DFT results

[r2SCAN] (100)-oriented PtNi2Ga surface (space group I-4m2), thickness t = 3.7 Å: average nearest-neighbor distance = 2.456 Å, z_max − z_min of the slab's atomic positions = 1.913 Å, min. internuclear distance = 2.412 Å
[r2SCAN] Ti2Sn (space group Cmcm), (001) surface, 8.9 Å film: average nearest-neighbor distance = 2.819 Å, z_max − z_min of the slab's atomic positions = 6.891 Å, min. internuclear distance = 2.780 Å
[r2SCAN] Ta2NbGa2 (space group P4/mbm), (100) surface, 10.3 Å film: average nearest-neighbor distance = 2.596 Å, z_max − z_min of the slab's atomic positions = 9.052 Å, min. internuclear distance = 2.496 Å
[PBEsol] LaPdBi2, (101) surface slab, ca. 8 Å thick, in the ordered crystal's own setting, outermost Bi sites occupied by Pb: average nearest-neighbor distance = 2.892 Å, thickness d from the bottommost to the topmost atom = 8.011 Å, distance from a substituted site to the nearest host atom in the film = 2.740 Å
[PBEsol] Ti2Pd2GaSb (space group I-42d), (110) surface, 4.3 Å film: average nearest-neighbor distance = 2.496 Å, z_max − z_min of the slab's atomic positions = 2.623 Å, min. internuclear distance = 2.408 Å
[r2SCAN] LaAlGe2 (space group Cmcm), (001) surface, 11.8 Å film: average nearest-neighbor distance = 2.685 Å, z_max − z_min of the slab's atomic positions = 9.880 Å, min. internuclear distance = 2.455 Å
[r2SCAN] HfTiSi (space group Pnma), (010) surface, 9.1 Å film: average nearest-neighbor distance = 2.624 Å, z_max − z_min of the slab's atomic positions = 7.479 Å, min. internuclear distance = 2.568 Å
[r2SCAN] (100)-oriented MgYSc surface (space group P4/nmm), thickness t = 6.7 Å: average nearest-neighbor distance = 3.141 Å, z_max − z_min of the slab's atomic positions = 5.043 Å, min. internuclear distance = 3.046 Å